Within rev-vdW-DF2, an ordered monolayer of the phosphonic acid C12H27O3P (R-PO(OH)2 → RPO3* + H2, R = dodecyl) on clean Al(111) single-crystal surface (4.15 molecules per nm², 2 per cell) (remark: not checked against measurements) is found to have a work function of the unfunctionalized surface of 4.23 eV.